Zn$_9$C$_8$H$_{12}$Cl$_{18}$ (#5)
functional: r2SCAN meta-GGA
shear modulus: 7 GPa
Young's modulus: 17 GPa

LaCu$_3$ (#63)
functional: r2SCAN meta-GGA
net magnetic moment: 0.00 μB per atom